rhombohedral NaLi2BiI6 in No. 146 | PBEsol | atomic volume 34 A^3/atom
trigonal MgCd3S4 in No. 156 | r2SCAN | cell parameter a 4.129 Å | unit-cell edge length c 13.40 Å | mass density 4.112 g/cm^3 | mean nearest-neighbour distance 2.509 Å | shortest bond length from Mg to its first coordination sphere 2.453 Å | maximum distance from Mg to its first-shell neighbors 2.486 Å
SrB2C2 in I4/mcm | PET-MAD-S 1.6 (machine-learned potential) | c44 49.17 GPa | highest Gamma-point phonon wavenumber of the calculated cell 1302 cm⁻¹ | isotropic Poisson ratio (VRH) 0.221 | longitudinal acoustic velocity (polycrystalline average) 8.260 km s⁻¹ | polycrystalline transverse sound velocity 4.945 km s⁻¹ | Debye temperature from elastic constants 715.7 K
hexagonal Mg3Sc in No. 194 | PBEsol | intrinsic resistivity at 300 K 23 micro-ohm cm
trigonal Mg2H2O3 in No. 164, uniaxial strain ∥ [11-20]: -2% | PET-OMAD-S+D3(BJ) (machine-learned potential) | E(ε) − E(0) 2.110 meV atom⁻¹ | tension-positive uniaxial stress -4.172 GPa
rhombohedral Ag4CaSb2 in No. 166 | PET-OMAD-S (machine-learned potential) | lowest optical-branch frequency at the BZ center (negative for an imaginary mode) 50.36 cm⁻¹
trigonal RbNiSbF6 in No. 143 | r²SCAN+rVV10 (remark: doubtful: it relaxed to a cell whose proportions differ from the given one's by over 8%) | largest local magnetic moment (spin contribution) 1.736 Bohr magnetons
orthorhombic NbW2C2N in No. 38 | HISS | incompressibility 418 GPa
Ti3Si in Pmmn | PBEsol | atomic volume 15 A^3/atom
cubic Ti2NbAu in No. 225 | PBEsol | incompressibility 164 GPa
orthorhombic Ta2Nb2AsN3 in No. 25 | HSE06 | calculated smallest valence-to-conduction band gap at the same k-point 0.784 eV
orthorhombic CaMg2Se3 in No. 71 | LDA | calculated band gap Eg 2.0 eV